Simulation summary

Task: estimate the PBEsol ΔSCF on r²SCAN+rVV10 geometries result for a C atom (in C4H10AlO; bonded to 3 H and C; one of 2 alike) of reacted AlMe2(OiPr) (split into C4H10AlO (on Al and N) and CH3 (on Al)) on bare AlN(10-10) (coverage 0.59 per nm²) (remark: its lab check passed, but had no case like this; other products may be lower).
Answer: C 1s core ionization energy (relative to the vacuum level of the surface with no adsorbate, calibrated using one experimental peak) 289.76 eV

Q: What does HSE06 on r²SCAN geometries give for a Ga atom (bonded to 5 O; 3.48 Å from the defect) at interstitial H (charge -1; as H on metal; nearest metals Zn at 1.6 Å, Zn at 1.7 Å, Zn at 2.8 Å, Ga at 3.0 Å and Zn at 3.1 Å) in amorphous ternary oxide containing gallium and zinc in a mole ratio of 2 to 1 (remark: such values missed their lab check; a learned potential made the glass; usually not the lowest form at this charge)?
A: The NQCC C_Q for Ga-71 is -27.1 MHz.